Task: estimate the transition-state theory on r²SCAN+rVV10 result for the reaction Hf(NO3)4 → Hf(NO3)3* + NO3* on amorphous Al2O3 surface with an OH density of 7.2 nm⁻² (10 Pa gas pressure, 1.11 nm² cell) (remark: this method missed its lab check on sticking probabilities; a lower path may exist; includes a surface proton's move; one patch of a glass that a learned potential made; other bonds change too; the product can fall back, so it assumes a further step that takes 1 s; the slab has a lower form; with estimated vibrations).
Answer: log₁₀ of the net reaction rate per surface site (s⁻¹) at 150 °C, side reactions ignored -8.2, log₁₀ of the net reaction rate per surface site (s⁻¹) at 250 °C, side reactions ignored -4.7, log₁₀ of the net reaction rate per surface site (s⁻¹) at 350 °C, side reactions ignored -3.9 and log₁₀ of the net reaction rate per surface site (s⁻¹) at 450 °C, side reactions ignored -3.9

Task: estimate the transition-state theory on rev-vdW-DF2//r²SCAN+rVV10 result for the reaction O-H* + Hf(NMe2)4 → O-Hf(NMe2)3* + HNMe2 (Hf(NMe2)4 = tetrakis(dimethylamido)hafnium) at a full inhibitor layer of trimethoxy(propyl)silane (bound by Si(nPr)(OMe)3 + H* → SiC5H13O2* + CH4O; 2.8 per nm²), less one molecule per cell, on amorphous SiO2 surface with an OH density of 4.1 nm⁻² (10 Pa gas pressure, 1.45 nm² cell) (remark: not checked against measurements; one patch of a glass that a learned potential made; the slab has a lower form; with estimated vibrations).
Answer: log₁₀ of the net reaction rate per surface site (s⁻¹) at 150 °C, side reactions ignored 3.3, log₁₀ of the net reaction rate per surface site (s⁻¹) at 250 °C, side reactions ignored 1.8 and log₁₀ of the net reaction rate per surface site (s⁻¹) at 350 °C, side reactions ignored 0.9

Q: What does transition-state theory on rev-vdW-DF2//r²SCAN+rVV10 give for the reaction [C6H4N3]* + Ru(tmm)(CO)3 → [C6H4N3]Ru(tmm)(CO)2* + CO (Ru(tmm)(CO)3 = tricarbonyl(trimethylenemethane)ruthenium) at a full inhibitor layer of benzotriazole (bound by benzotriazole → C6H4N3* + ½ H2; 4.7 per nm²) on clean Cu(111) (10 Pa gas pressure, 1.48 nm² cell) (remark: not checked against measurements; from a constrained structure, not a true saddle; the final products' energy is unknown; with estimated vibrations)?
A: The log₁₀ of the net reaction rate per surface site (s⁻¹) at 150 °C, side reactions ignored is -47.5, the log₁₀ of the net reaction rate per surface site (s⁻¹) at 250 °C, side reactions ignored is -38.6 and the log₁₀ of the net reaction rate per surface site (s⁻¹) at 350 °C, side reactions ignored is -32.5.

Q: What does transition-state theory on HSE06-D3(BJ)//r²SCAN+rVV10 give for the reaction O-H* + HfCp2Cl2 → O-Hf(C5H5)2Cl* + HCl (HfCp2Cl2 = dichlorobis(cyclopentadienyl)hafnium) on amorphous HfO2 with 6.7 OH per nm² (1.19 nm² cell, gas at 10 Pa) (remark: r2SCAN+rVV10 missed its lab check on sticking probabilities; one patch of a glass that a learned potential made)?
A: The log₁₀ of the net reaction rate per surface site (s⁻¹) at 150 °C, side reactions ignored is 2.6, the log₁₀ of the net reaction rate per surface site (s⁻¹) at 250 °C, side reactions ignored is 4.0, the log₁₀ of the net reaction rate per surface site (s⁻¹) at 350 °C, side reactions ignored is 4.0 and the log₁₀ of the net reaction rate per surface site (s⁻¹) at 450 °C, side reactions ignored is 4.0.

Task: estimate the transition-state theory on optB88-vdW//r²SCAN+rVV10 result for the reaction Hf(NEtMe)4 → Hf(NEtMe)3* + NEtMe* (Hf(NEtMe)4 = tetrakis(ethylmethylamido)hafnium) at a full inhibitor layer of acetic acid (bound by AcOH → C2H3O2* + ½ H2; 7.6 per nm²) on clean Ru(0001) (10 Pa gas pressure, 1.57 nm² cell) (remark: not checked against measurements; a surface atom is drawn up, over an unknown barrier; from a constrained structure, not a true saddle; its electronic state is in doubt; the final products' energy is unknown; with estimated vibrations).
Answer: log₁₀ of the net reaction rate per surface site (s⁻¹) at 150 °C, side reactions ignored -66.3, log₁₀ of the net reaction rate per surface site (s⁻¹) at 250 °C, side reactions ignored -55.0 and log₁₀ of the net reaction rate per surface site (s⁻¹) at 350 °C, side reactions ignored -47.2

Task: estimate the transition-state theory on ωB97M-V//r²SCAN+rVV10 result for the reaction N-H* + Hf(NMe2)4 → N-Hf(NMe2)3* + HNMe2 (Hf(NMe2)4 = tetrakis(dimethylamido)hafnium) at a full inhibitor layer of CF3COOH (bound by CF3COOH + NH2* → C2O2F3* + NH3; 3.4 per nm²) on amorphous Si3N4 with 4.3 NH2 and 4.3 NH per nm² (1.16 nm² cell, gas at 10 Pa) (remark: not checked against measurements; its edge-sharing tetrahedra may be unusually reactive; one patch of a glass that a learned potential made; the slab has a lower form; with estimated vibrations).
Answer: log₁₀ of the net reaction rate per surface site (s⁻¹) at 150 °C, side reactions ignored -14.0, log₁₀ of the net reaction rate per surface site (s⁻¹) at 250 °C, side reactions ignored -12.5 and log₁₀ of the net reaction rate per surface site (s⁻¹) at 350 °C, side reactions ignored -11.4

Task: estimate the transition-state theory on rev-vdW-DF2//r²SCAN+rVV10 result for the reaction [S]* + Hf(OtBu)4 → OtBu* + [S]Hf(OtBu)3* (Hf(OtBu)4 = tetrakis(tert-butoxo)hafnium) at a full inhibitor layer of butanethiol (bound by BuSH → C4H9* + S* + ½ H2; 2.7 per nm²), less one molecule per cell, on clean W(110) (10 Pa gas pressure, 1.48 nm² cell) (remark: not checked against measurements; from a constrained structure, not a true saddle; the product can fall back, so it assumes a further step that takes 1 s; the separated products may be too high; with estimated vibrations).
Answer: log₁₀ of the net reaction rate per surface site (s⁻¹) at 150 °C, side reactions ignored -18.8, log₁₀ of the net reaction rate per surface site (s⁻¹) at 250 °C, side reactions ignored -19.3 and log₁₀ of the net reaction rate per surface site (s⁻¹) at 350 °C, side reactions ignored -19.7

Task: estimate the transition-state theory on rev-vdW-DF2//r²SCAN+rVV10 result for the reaction [C2H5O]* + Ru(tmm)(CO)3 → [C2H5O]Ru(tmm)(CO)2* + CO (Ru(tmm)(CO)3 = tricarbonyl(trimethylenemethane)ruthenium) at a full inhibitor layer of ethanol (bound by EtOH → C2H5O* + ½ H2; 6.7 per nm²) on clean TiN(100) surface (10 Pa gas pressure, 1.78 nm² cell) (remark: not checked against measurements; from a constrained structure, not a true saddle; its electronic state is in doubt; the final products' energy is unknown; with estimated vibrations).
Answer: log₁₀ of the net reaction rate per surface site (s⁻¹) at 150 °C, side reactions ignored -65.3, log₁₀ of the net reaction rate per surface site (s⁻¹) at 250 °C, side reactions ignored -53.3 and log₁₀ of the net reaction rate per surface site (s⁻¹) at 350 °C, side reactions ignored -45.1

Q: What does transition-state theory on rev-vdW-DF2//r²SCAN+rVV10 give for the reaction Hf(NMe2)4 → C8H23HfN4* + H* (by C-H scission; Hf(NMe2)4 = tetrakis(dimethylamido)hafnium) at a full inhibitor layer of acetylacetone (enol) (bound by Hacac → C5H7O2* + H*; 2.6 per nm²) on clean (001) surface of C54-type TiSi2 (10 Pa gas pressure, 1.57 nm² cell) (remark: not checked against measurements; other bonds change too; the slab has a lower form; with estimated vibrations)?
A: The log₁₀ of the net reaction rate per surface site (s⁻¹) at 150 °C, side reactions ignored is -21.9, the log₁₀ of the net reaction rate per surface site (s⁻¹) at 250 °C, side reactions ignored is -19.1 and the log₁₀ of the net reaction rate per surface site (s⁻¹) at 350 °C, side reactions ignored is -17.1.

Q: What does transition-state theory on optB88-vdW//r²SCAN+rVV10 give for the reaction O-H* + Hf(NMe2)4 → O-Hf(NMe2)3* + HNMe2 (Hf(NMe2)4 = tetrakis(dimethylamido)hafnium) on amorphous Ta2O5 surface with an OH density of 4.7 nm⁻² (10 Pa gas pressure, 1.27 nm² cell) (remark: r2SCAN+rVV10 missed its lab check on sticking probabilities; an upper limit; no saddle was found; one patch of a glass that a learned potential made; the slab has a lower form; with estimated vibrations)?
A: The log₁₀ of the net reaction rate per surface site (s⁻¹) at 150 °C, side reactions ignored is 4.1, the log₁₀ of the net reaction rate per surface site (s⁻¹) at 250 °C, side reactions ignored is 4.1, the log₁₀ of the net reaction rate per surface site (s⁻¹) at 350 °C, side reactions ignored is 4.0 and the log₁₀ of the net reaction rate per surface site (s⁻¹) at 450 °C, side reactions ignored is 4.0.

Q: What does transition-state theory on HSE06-D3(BJ)//r²SCAN+rVV10 give for the reaction O-[C4H12NSi]* + MoCl5 → O-MoCl4* + [C4H12NSi]Cl* at a full inhibitor layer of bis(dimethylamino)dimethylsilane (bound by SiMe2(NMe2)2 + H* → SiC4H12N* + C2H7N; 2.0 per nm²) on amorphous TiO2 with 4.1 OH per nm² (1.46 nm² cell, gas at 10 Pa) (remark: not checked against measurements; its electronic state is in doubt; one patch of a glass that a learned potential made; the adsorbed precursor is ionized, so this holds only at about one per cell; the product can fall back, so it assumes a further step that takes 1 s; with estimated vibrations)?
A: The log₁₀ of the net reaction rate per surface site (s⁻¹) at 250 °C, side reactions ignored is -3.7, the log₁₀ of the net reaction rate per surface site (s⁻¹) at 400 °C, side reactions ignored is -6.0 and the log₁₀ of the net reaction rate per surface site (s⁻¹) at 550 °C, side reactions ignored is -7.5.

Task: estimate the transition-state theory on optB88-vdW//r²SCAN+rVV10 result for the reaction MeSH → CH3S* + H* (MeSH = methanethiol) on bare Mo(110) (1.12 nm² cell, gas at 10 Pa) (remark: r2SCAN+rVV10 missed its lab check on sticking probabilities; an upper limit; no saddle was found).
Answer: log₁₀ of the net reaction rate per surface site (s⁻¹) at 150 °C, side reactions ignored 4.6, log₁₀ of the net reaction rate per surface site (s⁻¹) at 250 °C, side reactions ignored 4.5, log₁₀ of the net reaction rate per surface site (s⁻¹) at 350 °C, side reactions ignored 4.5 and log₁₀ of the net reaction rate per surface site (s⁻¹) at 450 °C, side reactions ignored 4.5